Calculations on thermal ALD of Ni on Ni(111) from Ni(N,N′-dimethylacetamidinate)2, then CH3CH2OH (doses: 10 Pa for 2 s then 100 Pa for 10 s, with 5 s purges, Me-amd: N,N'-dimethylacetamidinate) with a mean-field microkinetic model on r2SCAN+rVV10//rev-vdW-DF2 (worse than guessing on published processes) (remark: this model missed its lab check; the model has no sink for the precursor's carbon, so any that stays limits growth; no growth of Ni, with solid C favoured; that may be false, as this functional puts deposition too far uphill) yield a net areal density of Ni atoms added per cycle at 100 °C of 0.00 atoms/nm², a net areal density of Ni atoms added per cycle at 200 °C of 0.00 atoms/nm², a net areal density of Ni atoms added per cycle at 300 °C of 0.00 atoms/nm² and a net areal density of Ni atoms added per cycle at 400 °C of 0.00 atoms/nm².
Calculations on thermal ALD of NiSi on Ni/Si-terminated NiSi(111) from Ni(dmap)2, then Si3H8 (doses: 10 Pa for 2 s then 100 Pa for 10 s, with 5 s purges, dmap: 1-dimethylamino-2-propoxide) with a mean-field microkinetic model on r2SCAN+rVV10//rev-vdW-DF2 (worse than guessing on published processes) (remark: this model missed its lab check; the precursor already loosens a ligand as it lands; the model has no sink for the precursor's carbon, so any that stays limits growth; saturation is unsure, as dense layers rebuild the surface; no growth of NiSi, with solid C favoured; that may be false, as this functional puts deposition too far uphill) yield a net areal density of Ni atoms added per cycle at 200 °C of 0.014 atoms/nm², a net areal density of Si atoms added per cycle at 200 °C of 0.028 atoms/nm² and a net areal density of Si atoms added per cycle at 300 °C of 0.00 atoms/nm².
With a mean-field microkinetic model on optB88-vdW//rev-vdW-DF2 (worse than guessing on published processes), we obtain for a Ni(CO)4/purge/Si3H8/purge thermal ALD cycle for Ni2Si on δ-Ni2Si(100) (Ni-terminated, axes ordered b < a < c) (doses: 10 Pa for 2 s then 100 Pa for 10 s, with 5 s purges) (remark: this model missed its lab check; growth from the precursor alone may be false; the model has no sink for the precursor's carbon, so any that stays limits growth; saturation is unsure, as dense layers rebuild the surface; unlimited, CVD-like growth from an endless supply of gas, off the film's composition, with solid C favoured) a net areal density of Ni atoms added per cycle at 100 °C of 5700 atoms/nm², a net areal density of Ni atoms added per cycle at 200 °C of 130000 atoms/nm² and a net areal density of Si atoms added per cycle at 200 °C of 270000 atoms/nm².
Calculations on thermal ALD of NiSi2 on Si-terminated NiSi2(111) using NiCl2(TMEDA) followed by Si3H8 (doses: 10 Pa for 2 s then 100 Pa for 10 s, with 5 s purges, tmeda: tetramethylethylenediamine) with a mean-field microkinetic model on RPBE//rev-vdW-DF2 (worse than guessing on published processes) (remark: this model missed its lab check; growth from the precursor alone may be false; the model has no sink for the precursor's carbon, so any that stays limits growth; some by-products' volatility is assumed; the precursor may be bound too weakly, as this method favours another spin; saturation is unsure, as dense layers rebuild the surface; no growth of NiSi2; that may be false, as this functional puts deposition too far uphill) yield a net areal density of Ni atoms added per cycle at 300 °C of 0.00 atoms/nm², a net areal density of Si atoms added per cycle at 300 °C of 0.00 atoms/nm², a net areal density of Ni atoms added per cycle at 400 °C of 0.051 atoms/nm² and a net areal density of Si atoms added per cycle at 400 °C of 0.00 atoms/nm².